Simulation summary

At the r2SCAN+rVV10 level, CaLaAsS in R3m shows a shortest Ca–S bond length of 2.97 angstrom and a shortest La–As bond length of 2.97 angstrom.